Computed values

Calculations on Mg3Al2O6 (R3m) with r²SCAN yield an energy of formation of -2.99 eV per atom.